{"formula": "amorphous gallium-zinc oxide (1:5 Ga:Zn)", "case": "Zn atom (neighbours O at 1.91, 1.94, 1.97 and 2.02 Å; nearest metal Zn at 2.97 Å; 3.43 Å from the defect) at an O vacancy (charge +1; the missing O was bonded to 2 Ga and 1 Zn; nearest metals Ga at 1.6 Å, Zn at 1.8 Å, Ga at 2.1 Å, Zn at 3.4 Å and Zn at 3.4 Å)", "xc": "HSE06 on r2SCAN geometries", "remark": "not checked against measurements; a learned potential made the glass; the isotropic part lacks core polarization; this form is never the stable one in HSE06", "isotropic HFCC of ⁶⁷Zn [MHz]": -8.6, "principal value of A(⁶⁷Zn) with the smallest magnitude [MHz]": -8.4, "zinc-67 principal hyperfine parameter A of intermediate magnitude [MHz]": -8.5, "⁶⁷Zn hyperfine principal value (largest in magnitude) [MHz]": -8.9}
{"formula": "F-exchanged α-cristobalite SiO2(101) (initially 4.9 single silanols per nm², 1.2 OH per nm² replaced by F)", "case": "cell area 1.63 nm²", "xc": "RPBE//r2SCAN+rVV10", "modification-induced vacuum level shift, measured against the potential deep inside the slab [eV]": 0.14}